TiSi5N8 (I-4); GFN1-xTB (tight binding); bulk modulus B: 200 GPa
Al4NPAs2 (R3m); PET-OMat-S (machine-learned potential); bulk modulus B: 81 GPa